compound; space group; theory; reciprocal of the direction-averaged inverse hole effective mass [mₑ]
ordered Mg0.5Cd0.5O; I-42d, tetragonal; MVS; 1.082
Cs2BaMgI2Br4; I4/mmm, tetragonal; r²SCAN; 1.449